Calculated properties

Compound & System & Theory & Remark & Total electron-impact ionization cross section at 50 eV [Å²] & Total electron-impact ionization cross section at 70 eV [Å²] & Total electron-impact ionization cross section at 100 eV [Å²] & Total electron-impact ionization cross section at 200 eV [Å²] & Total electron-impact ionization cross section at 500 eV [Å²] & Total electron-impact ionization cross section at 1000 eV [Å²] \\
\hline
gaseous Ge(NH2) & name: amidogermanium & binary-encounter-Bethe (BEB) theory on Hartree-Fock orbitals with an ωB97M-V threshold & not checked against measurements & 6.75 & 6.70 & 6.21 & 4.63 & 2.60 & 1.55 \\
gaseous Zr(MeCp)2 & name: bis(methylcyclopentadienyl)zirconium & binary-encounter-Bethe (BEB) theory on Hartree-Fock orbitals with an ωB97M-V threshold & not checked against measurements; Hartree-Fock's electronic state may differ from DFT's & 31.6 & 32.9 & 31.7 & 24.7 & 14.4 & 8.68 \\
gaseous Si(NH2)(NMe2)3 & name: aminotris(dimethylamino)silane & binary-encounter-Bethe (BEB) theory on Hartree-Fock orbitals with an ωB97M-V threshold & not checked against measurements & 26.5 & 28.4 & 27.8 & 22.2 & 13.1 & 7.92 \\
gaseous Nb(OH)2 & name: dihydroxoniobium & binary-encounter-Bethe (BEB) theory on Hartree-Fock orbitals with an ωB97M-V threshold & not checked against measurements; Hartree-Fock's electronic state may differ from DFT's & 8.25 & 8.77 & 8.66 & 7.12 & 4.32 & 2.66 \\
gaseous TaEtCl2 & name: dichloro(ethyl)tantalum & binary-encounter-Bethe (BEB) theory on Hartree-Fock orbitals with an ωB97M-V threshold & not checked against measurements; Hartree-Fock's electronic state may differ from DFT's; a ground state's spin is unsure & 15.7 & 16.4 & 15.8 & 12.3 & 7.14 & 4.31 \\
gaseous InCpMe & name: (cyclopentadienyl)(methyl)indium & binary-encounter-Bethe (BEB) theory on Hartree-Fock orbitals with an ωB97M-V threshold & not checked against measurements & 17.8 & 18.6 & 18.0 & 14.2 & 8.43 & 5.15 \\
gaseous NbI4 & name: niobium tetraiodide & binary-encounter-Bethe (BEB) theory on Hartree-Fock orbitals with an ωB97M-V threshold & not checked against measurements; its ionization threshold is unsure; Hartree-Fock's electronic state may differ from DFT's & 24.0 & 23.8 & 21.8 & 16.0 & 8.86 & 5.24 \\
gaseous Ni(CO)(N2) & name: carbonyl(dinitrogen)nickel & binary-encounter-Bethe (BEB) theory on Hartree-Fock orbitals with an ωB97M-V threshold & not checked against measurements; its ionization threshold is unsure; Hartree-Fock's electronic state may differ from DFT's & 7.25 & 8.31 & 8.78 & 8.08 & 5.48 & 3.56 \\
gaseous nacnac & name: the neutral radical of the N,N'-dimethyl-2,4-pentanediiminato ligand & binary-encounter-Bethe (BEB) theory on Hartree-Fock orbitals with an ωB97M-V threshold & not checked against measurements & 18.9 & 20.3 & 20.0 & 16.1 & 9.51 & 5.78 \\
gaseous IrCp(CO)(py) & name: carbonyl(cyclopentadienyl)(pyridine)iridium & binary-encounter-Bethe (BEB) theory on Hartree-Fock orbitals with an ωB97M-V threshold & not checked against measurements; Hartree-Fock's electronic state may differ from DFT's & 30.3 & 32.2 & 31.5 & 25.3 & 15.0 & 9.14 \\
gaseous Co(CO)2(NO)(N2) & name: dicarbonyl(dinitrogen)(nitrosyl)cobalt & binary-encounter-Bethe (BEB) theory on Hartree-Fock orbitals with an ωB97M-V threshold & not checked against measurements; its ionization threshold is unsure; Hartree-Fock's electronic state may differ from DFT's; spin-contaminated & 10.3 & 11.9 & 12.6 & 11.4 & 7.53 & 4.80 \\
gaseous TaI4 & name: tantalum tetraiodide & binary-encounter-Bethe (BEB) theory on Hartree-Fock orbitals with an ωB97M-V threshold & not checked against measurements; its ionization threshold is unsure; Hartree-Fock's electronic state may differ from DFT's & 24.2 & 23.9 & 21.9 & 16.0 & 8.85 & 5.23 \\
gaseous InMe(OSiH3) & name: methyl(siloxo)indium & binary-encounter-Bethe (BEB) theory on Hartree-Fock orbitals with an ωB97M-V threshold & not checked against measurements & 11.6 & 12.4 & 12.1 & 9.74 & 5.86 & 3.60 \\
gaseous Mo(NMe2) & name: (dimethylamido)molybdenum & binary-encounter-Bethe (BEB) theory on Hartree-Fock orbitals with an ωB97M-V threshold & not checked against measurements; Hartree-Fock's electronic state may differ from DFT's & 13.9 & 14.3 & 13.7 & 10.7 & 6.27 & 3.79 \\
gaseous ZrH & name: zirconium monohydride & binary-encounter-Bethe (BEB) theory on Hartree-Fock orbitals with an ωB97M-V threshold & not checked against measurements; Hartree-Fock's electronic state may differ from DFT's; a ground state's spin is unsure & 7.33 & 7.02 & 6.37 & 4.65 & 2.59 & 1.54 \\
gaseous RuCpH(CO) & name: carbonyl(cyclopentadienyl)hydridoruthenium & binary-encounter-Bethe (BEB) theory on Hartree-Fock orbitals with an ωB97M-V threshold & not checked against measurements; Hartree-Fock's electronic state may differ from DFT's & 17.5 & 18.7 & 18.4 & 15.0 & 8.98 & 5.49 \\
gaseous SnMe2 & name: dimethyltin & binary-encounter-Bethe (BEB) theory on Hartree-Fock orbitals with an ωB97M-V threshold & not checked against measurements & 10.6 & 10.7 & 10.0 & 7.48 & 4.19 & 2.49 \\
gaseous Rh(acac)(chd) & name: (acetylacetonato)(1,3-cyclohexadiene)rhodium & binary-encounter-Bethe (BEB) theory on Hartree-Fock orbitals with an ωB97M-V threshold & not checked against measurements; Hartree-Fock's electronic state may differ from DFT's & 30.9 & 33.2 & 32.9 & 26.7 & 16.0 & 9.78 \\
gaseous MoCp(NO) & name: (cyclopentadienyl)(nitrosyl)molybdenum & binary-encounter-Bethe (BEB) theory on Hartree-Fock orbitals with an ωB97M-V threshold & not checked against measurements; its ionization threshold is unsure; Hartree-Fock's electronic state may differ from DFT's; a ground state's spin is unsure; spin-contaminated & 16.9 & 18.0 & 17.8 & 14.5 & 8.66 & 5.29 \\
gaseous Co(MeCp)2 & name: bis(methylcyclopentadienyl)cobalt & binary-encounter-Bethe (BEB) theory on Hartree-Fock orbitals with an ωB97M-V threshold & not checked against measurements; its ionization threshold is unsure; Hartree-Fock's electronic state may differ from DFT's & 26.6 & 28.6 & 28.3 & 23.1 & 14.0 & 8.60 \\
gaseous WMe4 & name: tetramethyltungsten & binary-encounter-Bethe (BEB) theory on Hartree-Fock orbitals with an ωB97M-V threshold & not checked against measurements; Hartree-Fock's electronic state may differ from DFT's & 17.5 & 18.3 & 17.6 & 13.7 & 7.95 & 4.79 \\
gaseous BMe(OH) & name: hydroxo(methyl)boron & binary-encounter-Bethe (BEB) theory on Hartree-Fock orbitals with an ωB97M-V threshold & not checked against measurements & 6.15 & 6.60 & 6.49 & 5.23 & 3.11 & 1.90 \\
gaseous ZrCl2 & name: zirconium dichloride & binary-encounter-Bethe (BEB) theory on Hartree-Fock orbitals with an ωB97M-V threshold & not checked against measurements; its ionization threshold is unsure; Hartree-Fock's electronic state may differ from DFT's & 10.8 & 11.1 & 10.5 & 8.10 & 4.64 & 2.78 \\
gaseous TiCp2Me & name: bis(cyclopentadienyl)(methyl)titanium & binary-encounter-Bethe (BEB) theory on Hartree-Fock orbitals with an ωB97M-V threshold & not checked against measurements; Hartree-Fock's electronic state may differ from DFT's & 27.6 & 29.0 & 28.1 & 22.1 & 13.0 & 7.85 \\